atomic H adsorbed on Ni/Si-terminated NiSi(111) precovered with 7.8 Si per nm², 1.16 nm² cell by rev-vdW-DF2 (remark: the surface itself rearranges) → smallest bond length between H of the adsorbate and Si of the surface 1.51 Å